With DFT-r2SCAN, we obtain for BaPt3Si [P4mm, no. 99] an unscreened Drude plasma energy of 3.37 eV, a LSPR quality factor −ε′/ε″ (λ = 633 nm) of 0.02, an opaque-surface solar absorptance α_sol of 44 %, a fraction of daylight transmitted by a 10-nm-thick film of 24 % and an average interband ε₂ between 800 and 2500 nm of 33.
Calculations on La6Si2Te3Se [C2/m] with r²SCAN+rVV10 yield an average atomic basin volume of lanthanum from Bader analysis of 24.2 Å3, an average atomic basin volume of silicon from Bader analysis of 37.0 Å3, an average atomic basin volume of tellurium from Bader analysis of 42.7 Å3 and an average atomic basin volume of selenium from Bader analysis of 34.6 Å3.
Calculations on ZrTi2Rh [P4/mmm] with DFT-r2SCAN yield an elastic shear modulus of 44.4 GPa, a Young modulus of 120 GPa, a Poisson's ratio of 0.35, a density of 6.99 g/cc, a B of 134 GPa and a universal elastic anisotropy index of 1.8.
With DFT-r2SCAN, we obtain for As2LiNa2 [C2/m, no. 12] a reflectance (λ = 450 nm) of 19 %, a reflectance (λ = 550 nm) of 24 %, a reflectance (λ = 633 nm) of 17 % and a reflectance (λ = 650 nm) of 16 %.
Calculations on Ca2Ga7Mg [P-4m2, no. 115] with DFT-r2SCAN yield an average volume per atom of 20.2 Å³/atom.
With DFT-r2SCAN, we obtain for Al4NiRu3 [Pmmm, no. 47] an optical absorption per unit volume of a small spherical particle in water between 400 and 700 nm of 20 μm²/μm³ and an optical absorption per unit volume of a small spherical particle in water between 700 and 1350 nm of 9.2 μm²/μm³.
With DFT-r2SCAN, we obtain for AuPdSnY [F-43m, no. 216] a reflectance (λ = 450 nm) of 39 %, a reflectance (λ = 550 nm) of 56 %, a reflectance (λ = 633 nm) of 75 % and a reflectance (λ = 650 nm) of 77 %.
With DFT-r2SCAN, we obtain for Pd7Y3 [C2/m, no. 12] an Y–Pd nearest-neighbor distance of 2.79 Å.
With DFT-r2SCAN, we obtain for O6SrTeZr [P312, no. 149] a Te–O nearest-neighbor distance of 1.93 Å, a Zr–O nearest-neighbor distance of 2.11 Å and a Sr–O nearest-neighbor distance of 2.56 Å.
With DFT-r2SCAN, we obtain for AlMg2P2Ru5 [P4/mbm, no. 127] a reflectance (λ = 450 nm) of 39 %, a reflectance (λ = 550 nm) of 44 %, a reflectance (λ = 633 nm) of 41 % and a reflectance (λ = 650 nm) of 40 %.
Calculations on In2PuCl6 [P21/c] with r²SCAN+U yield a Pu–Cl nearest-neighbor distance of 2.60 Å and an In–Cl nearest-neighbor distance of 3.12 Å.
With r²SCAN+rVV10 shifted to the HSE06 gap, we obtain for NaPaS3 [R-3, no. 148] a threshold energy for direct absorption of 1 per micrometer of 3.26 eV, a calculated absorption edge offset above E_g of 0.09 eV, a threshold energy for direct absorption of 10 per micrometer of 3.36 eV, a 589 nm absorption coefficient due to k-conserving transitions of 0.00 per μm and an ideal PCE at 0.5 μm absorber thickness (direct transitions only) of 2.4 %.
Calculations on Ti4AuGaC2 [P-6m2] with DFT-r2SCAN (remark: metallic, and in good metals electrons carry most of the heat) yield an electronic thermal conductivity from the Wiedemann–Franz law at 300 K of 15 W/m·K, a ratio of bulk to shear moduli (K/G) of 1.76, a longitudinal speed of sound of 6.20 km s⁻¹, a speed of sound (transverse waves) of 3.52 km s⁻¹, a Debye sound velocity v_D of 3.92 km s⁻¹, a Θ_D of 487 K and an amorphous limit of the lattice thermal conductivity of 1.3 W/m·K.
With DFT-r2SCAN, we obtain for Cu2Mg6Zn [Immm, no. 71] an average QTAIM charge of Mg of 1.37 e, an average QTAIM charge of Cu of -2.82 e and an average QTAIM charge of Zn of -2.60 e.
Calculations on CoF5Zn [P21/c, no. 14] with r²SCAN+U yield a total magnetic moment per atom of 0.00 μ_B/atom.
With DFT-r2SCAN, we obtain for trinickel boride [P21/m, no. 11] a L* (CIELAB colour) of 80, a colour parameter a* of 4, a b* coordinate in CIELAB colour space of 10 and a metric chroma C*_ab of 11.
Calculations on LaMg4Ni2 [Cmmm, no. 65] with DFT-r2SCAN yield a bandwidth of hyperbolic dispersion of 0.00 eV and an average interband ε₂ between 800 and 2500 nm of 44.
With DFT-r2SCAN, we obtain for B2Ni5Sc [Immm, no. 71] a bulk modulus B of 213 GPa.
Calculations on Cl8K6Ni [Fm-3m, no. 225] with r²SCAN+U+rVV10 yield a mean local plus induced spin moment per Ni atom of 2 μ_B.
With r²SCAN+rVV10, we obtain for Br5InPb2 [P21/c, no. 14] an electron occupation of the 4p subshell per bromine atom of 5.4 and a mean energy of the filled bromine 4p states measured from the valence band edge of -2.10 eV.
With DFT-r2SCAN, we obtain for AuCu6 [R-3m, no. 166] an electronic density of states at the Fermi level N(E_F) of 0.30 per eV per atom.
Calculations on Y2CoIrAl [Imm2] with DFT-r2SCAN yield an Y 4d partial density of states at the Fermi level per eV per Y atom of 0.53, a Co 3d partial density of states at the Fermi level per eV per Co atom of 0.55, an Ir 5d partial density of states at the Fermi level per eV per Ir atom of 0.34 and an Al 3p partial density of states at the Fermi level per eV per Al atom of 0.56.
With DFT-r2SCAN, we obtain for FeNiRuTa [Pmmm, no. 47] an unscreened Drude plasma energy of 4.77 eV, a smallest principal Drude plasma energy ħω_p of 4.44 eV, an energy of the lowest plasmon mode of 16.07 eV, an opaque-surface solar absorptance α_sol of 40 %, a fraction of daylight transmitted by a 10-nm-thick film of 10 % and a bandwidth of hyperbolic dispersion of 0.00 eV.
Calculations on Co2Ni4PdSe12 [C2/m, no. 12] with r²SCAN+rVV10 yield an electron occupation of the 4p subshell per selenium atom of 4.3 and a DOS-weighted average of E − E_F over occupied Se 4p states of -3.63 eV.
With r²SCAN+rVV10, we obtain for Rb5SrNbAs4 [Cc] an average volume per atom of 35.6 Å³/atom.
With DFT-r2SCAN, we obtain for NaTlCeF6 [P-31c] a heat of formation of -3.29 eV per atom.
Calculations on SrAg2Sb2 [P4/nmm] with r²SCAN+rVV10 yield a real part of the relative permittivity at 633 nm of 12 and an absorptive part ε_2 of the complex permittivity for 633 nm light of 7.6.
Calculations on Mn4AlGe [Pmc21] with DFT-r2SCAN yield a second-order elastic constant C11 of 136 GPa, a second-order elastic constant C12 of 47.5 GPa, a second-order elastic constant C13 of 55.7 GPa, a second-order elastic constant C22 of 171 GPa, a second-order elastic constant C23 of 21.6 GPa and a second-order elastic constant C33 of 172 GPa.
Calculations on MnO4SnZn [Imma, no. 74] with r²SCAN+U yield an energy offset ΔE to the next same-spin valence band of 0.00 eV.
Calculations on BeCaN4Pu2 [Cmcm, no. 63] with DFT-HSE06 yield a calculated band gap of 0.71 eV.
With r²SCAN+U+rVV10 shifted to the HSE06 gap, we obtain for Br2CoFK [P21/m, no. 11] a threshold energy for direct absorption of 1 per micrometer of 4.26 eV, a calculated absorption edge offset above E_g of 0.21 eV, a threshold energy for direct absorption of 10 per micrometer of 4.85 eV, a 589 nm absorption coefficient due to k-conserving transitions of 0.00 per μm and an ideal PCE at 0.5 μm absorber thickness (direct transitions only) of 0.0 %.
With r²SCAN+rVV10 shifted to the HSE06 gap, we obtain for C12H8O2N4 [C2/m, no. 12] a refractive index n (λ → ∞) of 2.03, a high-frequency dielectric constant of 4.10, a n at 589 nm of 2.28, a long-wavelength refractive-index anisotropy of 0.901, an optical anisotropy Δn (589 nm) of 1.333 and a threshold energy for direct absorption of 1 per micrometer of 2.37 eV.